DFT results

HSE06 predicts that an O atom (bonded to 2 Si at 1.64 to 1.71 Å and 1 La at 2.67 Å; at the SiO2/HfO2 interface nearest the channel's upper face) in a stack of La-incorporated HfO₂/SiO₂ on Si(001) (remark: one small model of the interface) has a q_IAO(O) in the ground state of -0.88 e.
HSE06 predicts that an O atom (bonded to 2 Si at 1.62 to 1.63 Å with an angle of 129°; 3.4 Å from the defect's centre; 2.0 Å into the amorphous SiO2 from the interface) at a Si dangling bond (backed by three Si) with added F (charge 0; 0.6 Å into the Si from the interface) in a stack of (001) silicon with a nitrided SiO₂ dielectric (remark: one small model of the interface) has a q_IAO(O) in the ground state of -0.91 e.
HSE06 gives an O atom (bonded to 1 Si at 1.62 Å and 1 Zr at 2.06 Å with an angle of 120°; 2.5 Å from the defect's centre; 0.5 Å into the amorphous SiO2 from the interface) at an O vacancy (charge 0; 1.8 Å into the orthorhombic Hf0.5Zr0.5O2 from the interface) in a stack of orthorhombic Hf0.5Zr0.5O2(100) on amorphous SiO2 (remark: one small model of the interface; the alloy is an ordered stand-in) a q_IAO(O) in the ground state of -0.87 e.